First-principles data

Crystal & Space group & System & Functional & Result \\
\hline
Na4GaI5 & I4/m & - & DFT (PBEsol) & lowest zone-center optical phonon frequency (negative if imaginary) 32.05 1/cm; one-third of the trace of the high-frequency dielectric tensor 4.356; static refractive index n(0) averaged over directions 2.087; n$_e$ − n$_o$ 0.129 \\
Cu$_2$MnSnSSe$_3$ & Cm & - & r2SCAN meta-GGA & lowest zone-center optical phonon frequency (negative if imaginary) 57.94 1/cm \\
TiNb$_2$Al$_9$ & Fmmm & under 2.5 GPa & PET-OMat-S (machine-learned potential) & lowest zone-center optical phonon frequency (negative if imaginary) 121.5 1/cm \\
Ca$_2$BeN$_2$ & I4/mmm & using the Sr$_2$BeN$_2$ cell parameters & DFT (PBEsol) & lowest zone-center optical phonon frequency (negative if imaginary) 96.86 1/cm \\
HfV$_2$B$_6$ & P6/mmm & - & MACE-MPA-0 (machine-learned potential) & lowest zone-center optical phonon frequency (negative if imaginary) 203.6 1/cm \\
WCu$_3$ & Pm-3m & - & AM05 & lowest zone-center optical phonon frequency (negative if imaginary) 125.8 1/cm \\
CaBi$_2$O$_6$ & P-31m & biaxially strained by -0.5% in the (0001) plane & HSE06 hybrid DFT & lowest zone-center optical phonon frequency (negative if imaginary) 79.50 1/cm \\
RhZn$_2$Ga & P6$_3$/mmc & - & PET-OMat-S (machine-learned potential) & lowest zone-center optical phonon frequency (negative if imaginary) 64.60 1/cm \\
thallium bismuth sulfide & R3m & using the TlBiSe$_2$ cell parameters & HISS & lowest zone-center optical phonon frequency (negative if imaginary) -26.88 1/cm \\
LaNiGe2Sn & I4mm & - & HSE06 hybrid DFT & lowest zone-center optical phonon frequency (negative if imaginary) 84.63 1/cm \\
CdI2-type vanadium diiodide & - & - & DFT-LDA & lowest zone-center optical phonon frequency (negative if imaginary) 96.95 1/cm \\
TiNbMoCo & F-43m & - & SevenNet-l3i5 (machine-learned potential) & lowest zone-center optical phonon frequency (negative if imaginary) 47.98 1/cm \\